When W2IrPt in P2/m (4 + 4 superlattice) is calculated with r²SCAN, the mean distance from Pt to its 12 nearest neighbours is 2.785 Å and the mean distance from Ir to its 12 nearest neighbours is 2.770 Å.
When TaNiPt in C2/m (periodic 2/2 multilayer) is calculated with r²SCAN, the mean distance from Pt to its 12 nearest neighbours is 2.810 Å and the mean distance from Ni to its 12 nearest neighbours is 2.741 Å.
When Nb<sub>2</sub>Al<sub>3</sub>Pt<sub>3</sub> in Pmmm (periodic 1/1 multilayer) is calculated with r²SCAN, the mean distance from Pt to its 12 nearest neighbours is 2.806 Å.
When RhPtAg in P2/c (periodic 2/2 multilayer) is calculated with r²SCAN, the mean distance from Pt to its 12 nearest neighbours is 2.783 Å and the mean distance from Rh to its 12 nearest neighbours is 2.769 Å.